First-principles data

Task: estimate the PBEsol ΔSCF on r2SCAN+rVV10 geometries result for an F atom (in CF2O; bonded to C; one of 2 alike) of reacted COF2 (turned into CHF2O2 (with OH from the slab, on Si)) on low-cristobalite SiO$_2$ (101) facet terminated by single silanols at 4.9/nm² (coverage 0.61 per nm²) (remark: not checked against measurements; other products may be lower).
Answer: F 1s BE shift (reference: F attached to C in COF$_2$ vapor) -2.57 eV

Task: estimate the r2SCAN ΔSCF on r2SCAN+rVV10 geometries result for an F atom (bonded to Al of the surface) of reacted SF4 (split into F2OS (with O from the slab, with no bond to the surface), HF (with H from the slab, with no bond to the surface) and F (on Al)) on a-Al$_2$O$_3$ functionalized with OH at 7.2 groups/nm² (coverage 0.90 per nm²) (remark: not checked against measurements; one small patch, and a learned potential made the glass; the surface is metastable, as it has a lower form; other products may be lower).
Answer: F 1s core-level shift vs. the mean of the non-equivalent S-bonded F sites in gaseous SF$_4$ -3.92 eV, initial-state part of the F 1s shift (relative to F bonded to S in gaseous SF4, the mean over its unlike such atoms) -3.25 eV and final-state (screening) part of the F 1s shift (relative to F bonded to S in gaseous SF4, the mean over its unlike such atoms) -0.67 eV